{"compound": "clean W(110) surface", "system": "band of the rock of CH3 bonded to C (mixed with the C-C stretch of CH3 bonded to C; the lower in wavenumber of 2 such; one mode per cell) at the reacting site after the step EtSH → SEt* + H* (EtSH dissociates at a bond to H), 1.1 nm² cell", "method": "DFT (PBEsol)", "remark": "not checked against measurements; the product may have lower forms", "out-of-plane IR intensity per cell [km/mol]": 7.5}
{"compound": "AuAl2 intermetallic", "space_group": "Fm-3m, no. 225", "system": "Pt diffusion by exchange with a vacancy, starting from Pt on Al's site and a vacancy of Al, whose lowest pair has Pt moved to Au's site", "method": "optB86b-vdW on r2SCAN geometries", "remark": "the same calculation in r2SCAN missed its lab check", "extrinsic diffusion activation energy (fixed vacancy concentration) [eV]": 0.67}
{"compound": "aminated monoclinic HfO2(001), with 3.8 bridging NH2 and 3.8 bridging OH per nm²", "system": "surface N atom (bonded to 2 H and Hf, and to Cl of the adsorbate; 0.5 Å above the adsorbate-free surface's top heavy atom) beside intact adsorbed Cl2, coverage 0.95 per nm²", "method": "HSE06 ΔSCF on r2SCAN+rVV10 geometries", "remark": "its lab check passed, but had no case like this; the surface is metastable, as it has a lower form; at best metastable, as a reacted form is lower; a bond of the surface opens", "binding energy Eb of the nitrogen 1s level with respect to the vacuum level of the surface without adsorbates (calibrated to one measured line) [eV]": 402.87}
{"compound": "NiAl", "space_group": "Pm-3m", "system": "randomly placed Pt atoms on Ni sites, 6.1 per 100 lattice sites, or 12% of the Ni sites, atoms at rest, averaged over directions", "method": "LDA + Kubo-Greenwood on PBEsol geometries", "remark": "spin-orbit coupling, which is left out, would probably raise it", "residual resistivity ρ0 [micro-ohm cm]": 5.2, "specific residual resistivity of the defects ρ0/c [μΩ cm per % of sites]": 0.85}